Compound  Symmetry  Case  Method  Remark  Result  experimental value
boron nitride  P-6m2, #187  2D sheet, 1 ML  DFT (LDA)  -  cleaving energy 0.16 J/m^2  -
w-indium(III) nitride(11-20)  -  film 3.6 angstroms in thickness  DFT-PBEsol  -  ionization energy 5.55 eV  -
HfNb2  P-3m1, #164  -  DFT-PBE  doubtful: it includes the strain energy of another functional's geometry  formation energy per atom 0.08 eV/atom  -
tetragonal tungsten disilicide(001)  I4/mmm, #139  film 3.9 angstroms in thickness  r2SCAN+SOC  -  work function Φ 4.56 eV  WSi2 (I4/mmm): work function 4.7 eV (300 K)
WGeSi  I4mm, #107  Sb dopant on a Si site, site fraction 1/9  DFT-PBEsol  -  density of states N(E) averaged over approximately EF ± 0.4 eV 0.230 states/eV per atom  -
ordered Sn0.5Si0.5O2(110)  C2221, #20  film 5.1 angstroms in thickness  DFT-PBEsol  -  surface energy per unit area 0.38 J/m^2  -
Ga2AlAs2Sb  I-4m2, #119  -  MACE-MPA-0 (machine-learned potential)  -  mean atomic volume 25.4 Å3/atom  -
InGa2As3(010)  Imm2, #44  film 6.2 angstroms in thickness  WC  -  ionization energy 4.98 eV  -